compound; space group; functional; net magnetic moment [μB per atom]
Mg4Si; P-421c; r2SCAN; 0.00